PBEsol gives In substituting for Pd (site 2 of 3) in RhPd3Te6 (R3) (1 in 12) (remark: doubtful) a density of states within about 0.4 eV of the Fermi energy of 0.506 states/eV per atom.
r2SCAN predicts that the Mg2LaZn2Sn2 (11-20) surface (R-3m, No. 166) (11.7 Å thick layer) (remark: doubtful) has a density of states within about 0.2 eV of the Fermi energy of 0.386 states/eV per atom.
HSEsol gives ordered LiBr0.5I0.5 (I-42d, No. 122) a calculated minimum direct band gap of 5.301 eV.
HSE06 gives Au4In5Sn3 (I-42m, No. 121) a calculated band gap E_g of 0.00 eV.
PBEsol gives the ScRu2Ga2 (100) surface (P4/mbm, No. 127) (14.1 Å thick layer) a work function of 4.50 eV.
PBEsol predicts that a substitutional indium impurity at the zinc site (InZn) in Mg5ZnO6 (R32, No. 155) (site fraction 1/4) has a substitution energy E_sub of 1.75 eV.
PET-OMat-S (machine-learned potential) predicts that a neutral selenium vacancy defect (VSe) in Cs5AuO2Se (P4/mmm, No. 123) (36 atoms per supercell, pure elements as reference) has a formation energy E_f of 3.73 eV.
r2SCAN gives a neutral lanthanum-on-zirconium antisite (LaZr) in LaZr2Ir2 (I4/mmm, No. 139) (25 atoms per supercell, pure elements as reference) a formation energy E_f of 1.33 eV.
r2SCAN gives a substitutional lead impurity at the indium site (PbIn) in CuInSiTe4 (I-4, No. 82) (site fraction 1/5) a substitution energy E_sub of 1.02 eV.
HISS+SOC predicts that the Cs2PbCl2Br2 (001) surface (I4/mmm, No. 139) (8.9 Å thick layer) has a calculated minimum direct band gap of 2.594 eV.
r²SCAN+rVV10 predicts that a substitutional bromine impurity at the selenium site (BrSe) (site 2 of 2) in Pb3SSeTe (P3m1, No. 156) (site fraction 1/6) has a substitution energy E_sub of -0.02 eV.
HISS predicts that a substitutional cadmium impurity at the indium site (CdIn) (site 2 of 2) in Sc3In2Al3N8 (R3m, No. 160) (25% Cd doping) (remark: doubtful: the moment doesn't fit the electron count, so bands are partly filled on this k-mesh) has a calculated largest gap near E_F of 0.684 eV, a calculated energy separation between the highest filled and lowest empty states of 0.000 eV, a total spin magnetic moment of the cell of 0.750 μB and a maximum site-projected spin moment of 0.695 μB.